First-principles data

Q: What does rev-vdW-DF2//r2SCAN+rVV10 give for HfCl4 adsorbed on a full inhibitor layer of 3-hexyne (bound by hexyne → C6H9* + ½ H2; 3.2 per nm²) on bare cubic TaN(100), distorted (1.54 nm² cell) (remark: not checked against measurements; its electronic state is in doubt; the ideal slab's distortion is peculiar to this cell)?
A: The adsorption energy of the intact molecule, negative when bound is -0.42 eV.

Q: What does r2SCAN+rVV10 give for MoCl5 adsorbed on a full inhibitor layer of bis(dimethylamino)dimethylsilane (bound by SiMe2(NMe2)2 + H* → SiC4H12N* + C2H7N; 2.0 per nm²) on β-Si3N4(0001) with 6.0 OH and 6.0 NH per nm² (1.50 nm² cell) (remark: the slab has a lower form)?
A: The d_min(Cl_molecule–H_inhibitor) is 2.63 angstrom, the precursor Mo height above the top non-hydrogen atom of the undisturbed layer is 3.0 angstrom and the Bader net charge of the adsorbate is -0.37 e.

Q: What does transition-state theory on HSE06-D3(BJ)//r2SCAN+rVV10 give for H2 adsorbed on product state of O-H* + Ru(cymene)(chd) → O-Ru(cymene)(chd·H)* on amorphous SiO2 with 4.1 OH per nm² (1.45 nm² supercell) (remark: not checked against measurements; one patch of a glass that a learned potential made; the precursor's own reaction is doubtful; the slab has a lower form)?
A: The E_a(molecular desorption, 250 °C) in the Arrhenius rate law is 0.06 eV, the base-10 logarithm of the rate constant for desorption of the intact molecule in s⁻¹ at 150 °C is 11.3, the base-10 logarithm of the rate constant for desorption of the intact molecule in s⁻¹ at 250 °C is 11.4, the base-10 logarithm of the rate constant for desorption of the intact molecule in s⁻¹ at 350 °C is 11.5 and the base-10 logarithm of the rate constant for desorption of the intact molecule in s⁻¹ at 450 °C is 11.6.

Q: What does optB88-vdW//r2SCAN+rVV10 give for the reaction Ru(tmm)(CO)3 → Ru(tmm)(CO)2* + CO (Ru(tmm)(CO)3 = tricarbonyl(trimethylenemethane)ruthenium) at a full inhibitor layer of 3-hexyne (bound by hexyne + H* → C6H11*; 3.1 per nm²) on TiN(111), with a full layer of O in the places of the next N, and H on one O in three (1.62 nm² cell) (remark: not checked against measurements; from a constrained structure, not a true saddle)?
A: The apparent barrier (transition state vs. separated reactants) is 5.27 eV, the activation barrier from the adsorbed state is 5.81 eV and the E_TS(inhibited) − E_TS(uninhibited), each at its best site is 4.36 eV.

Q: What does transition-state theory on optB88-vdW//r2SCAN+rVV10 give for methoxo(methyl)bis(methylcyclopentadienyl)hafnium adsorbed on a full inhibitor layer of butanethiol (bound by BuSH → C4H9S* + ½ H2; 6.1 per nm²), less one molecule per cell, on bare W(110) (1.48 nm² cell, gas at 10 Pa) (remark: not checked against measurements; the reference layer relaxed to a lower form; with estimated vibrations)?
A: The log₁₀ of the equilibrium fractional surface coverage of the undissociated molecule at 250 °C, reactions excluded is -6.5.

Q: What does transition-state theory on rev-vdW-DF2//r2SCAN+rVV10 give for the reaction Si(NCO)4 → Si(NCO)3* + NCO* at a full inhibitor layer of (dimethylamino)trimethylsilane (bound by SiMe3(NMe2) → SiC5H14N* + ½ H2; 1.9 per nm²), less one molecule per cell, on clean Ru(0001) (lateral cell area 1.57 nm², under 10 Pa of gas) (remark: not checked against measurements; an unconfirmed saddle; the product can fall back, so it assumes a further step that takes 1 s; with estimated vibrations)?
A: The log₁₀ of the net reaction rate per surface site (s⁻¹) at 150 °C, side reactions ignored is -12.3, the log₁₀ of the net reaction rate per surface site (s⁻¹) at 250 °C, side reactions ignored is -9.6 and the log₁₀ of the net reaction rate per surface site (s⁻¹) at 350 °C, side reactions ignored is -7.8.

Task: estimate the transition-state theory on optB88-vdW//r2SCAN+rVV10 result for HfCl4 adsorbed on a full inhibitor layer of aniline (bound by aniline → C6H6N* + H*; 1.7 per nm²) on bare noncrystalline HfO2 (1.19 nm² supercell) (remark: not checked against measurements; one patch of a glass that a learned potential made; with estimated vibrations).
Answer: E_a(molecular desorption, 250 °C) in the Arrhenius rate law 2.07 eV, base-10 logarithm of the rate constant for desorption of the intact molecule in s⁻¹ at 150 °C -7.6, base-10 logarithm of the rate constant for desorption of the intact molecule in s⁻¹ at 250 °C -2.9 and base-10 logarithm of the rate constant for desorption of the intact molecule in s⁻¹ at 350 °C 0.3

Task: estimate the transition-state theory on optB88-vdW//r2SCAN+rVV10 result for the reaction Ru(tmm)(CO)3 → C7H5O3Ru* + H* (by C-H scission; Ru(tmm)(CO)3 = tricarbonyl(trimethylenemethane)ruthenium) at a full inhibitor layer of butylphosphonic acid (bound by BuPO3H2 → PC4H10O3* + ½ H2; 4.8 per nm²) on bare Pt(111) (1.67 nm² cell, gas at 10 Pa) (remark: not checked against measurements; from a constrained structure, not a true saddle; the final products' energy is unknown; with estimated vibrations).
Answer: log₁₀ of the net reaction rate per surface site (s⁻¹) at 150 °C, side reactions ignored -65.7, log₁₀ of the net reaction rate per surface site (s⁻¹) at 250 °C, side reactions ignored -53.5 and log₁₀ of the net reaction rate per surface site (s⁻¹) at 350 °C, side reactions ignored -45.2

Task: estimate the transition-state theory on r2SCAN+rVV10 result for the reaction Si-H* + HfCp(NMe2)3 → Si-NMe2* + HfH(C5H5)(NMe2)2 (HfCp(NMe2)3 = (cyclopentadienyl)tris(dimethylamido)hafnium) on H-covered Si0.5Ge0.5(100)-(2×1) in which both atoms of every dimer carry one H each (lateral cell area 1.22 nm², under 10 Pa of gas) (remark: this method missed its lab check on sticking probabilities; one random arrangement of the alloy; with estimated vibrations).
Answer: log10 of the prefactor of the reaction from the adsorbed state in s⁻¹ at 250 °C 12.6 and log10(k/s⁻¹) from the adsorbed state at 250 °C 3.3

Task: estimate the transition-state theory on HSE06-D3(BJ)//r2SCAN+rVV10 result for the reaction MoOCl3* + H2 → MoHOCl2* + HCl on Cu2O(100) with 5.6 μ-OH/nm² (a copper native-oxide model) bearing the O-MoOCl3* product of O-H* + MoOCl4 → O-MoOCl3* + HCl (lateral cell area 1.43 nm², under 10 Pa of gas) (remark: not checked against measurements; its electronic state is in doubt; the precursor's own reaction is doubtful).
Answer: Arrhenius E_a of the reaction from the adsorbed state at 250 °C 0.91 eV, log10(k/s⁻¹) from the adsorbed state at 250 °C 0.9, log10 of the backward rate constant (s⁻¹) at 250 °C 11.4, Arrhenius activation energy for desorption of the gaseous product at 250 °C 0.37 eV, base-10 logarithm of the product desorption rate constant in s⁻¹ at 250 °C 11.2 and log10 of the reaction probability at 250 °C -11.5

Q: What does transition-state theory on rev-vdW-DF2//r2SCAN+rVV10 give for (cyclopentadienyl)trimethoxohafnium adsorbed on a full inhibitor layer of butanethiol (bound by BuSH → C4H9S* + ½ H2; 6.1 per nm²) on clean Cu(111) (lateral cell area 1.48 nm², under 10 Pa of gas) (remark: not checked against measurements; with estimated vibrations)?
A: The log₁₀ of the equilibrium fractional surface coverage of the undissociated molecule at 250 °C, reactions excluded is -11.6.

Q: What does HSE06-D3(BJ)//r2SCAN+rVV10 give for bis(acetylacetonato)dioxomolybdenum adsorbed on a full inhibitor layer of (dimethylamino)trimethylsilane (bound by SiMe3(NMe2) + H* → SiC3H9* + C2H7N; 2.7 per nm²), less one molecule per cell, on a-Al2O3 (7.2 OH/nm²) (1.11 nm² supercell) (remark: not checked against measurements; crowded by its periodic images; one patch of a glass that a learned potential made; the slab has a lower form)?
A: The adsorption energy of the intact molecule, negative when bound is -1.64 eV.

Q: What does transition-state theory on optB88-vdW//r2SCAN+rVV10 give for H2O adsorbed on a full inhibitor layer of acetic acid (bound by AcOH → C2H3O2* + ½ H2; 6.8 per nm²) on clean Co(0001) (lateral cell area 1.47 nm², under 10 Pa of gas) (remark: r2SCAN+rVV10 missed its lab check on layers' densities and losses)?
A: The log₁₀ of the equilibrium fractional surface coverage of the undissociated molecule at 250 °C, reactions excluded is -7.1.

Q: What does optB88-vdW//r2SCAN+rVV10 give for the reaction [C6H6N]* + MoO2Cl2 → Cl* + [C6H6N]MoO2Cl at a full inhibitor layer of aniline (bound by aniline → C6H6N* + ½ H2; 4.3 per nm²) on clean NiAl(110) (0.92 nm² supercell) (remark: not checked against measurements)?
A: The adsorbed-product state energy with respect to the isolated reactants is -1.26 eV and the overall energy change of reaction from isolated reactants to isolated products is 0.15 eV.

Task: estimate the transition-state theory on optB88-vdW//r2SCAN+rVV10 result for the reaction Ru(C5H5)(CO)2* + H2 → RuH(CO)2* + CpH on amorphous WO3 with 4.1 OH per nm² (a model of tungsten's native oxide), carrying the product of O-H* + RuCpEt(CO)2 → O-Ru(C5H5)(CO)2* + C2H6 (lateral cell area 1.46 nm², under 10 Pa of gas) (remark: not checked against measurements; a lower path may exist; one patch of a glass that a learned potential made; the precursor's own reaction is doubtful).
Answer: log10(k/s⁻¹) from the adsorbed state at 250 °C -3.8

Task: estimate the optB88-vdW//r2SCAN+rVV10 result for H2O adsorbed on a full inhibitor layer of aniline (bound by aniline + OH* → C6H6N* + H2O; 3.8 per nm²) on disordered RuO2 layer on Ru(0001), with 3.8 OH per nm² (a model of ruthenium's native oxide) (1.57 nm² cell) (remark: r2SCAN+rVV10 missed its lab check on layers' densities and losses; its electronic state is in doubt; one patch of a glass that a learned potential made).
Answer: adsorption energy of the intact molecule, negative when bound -1.08 eV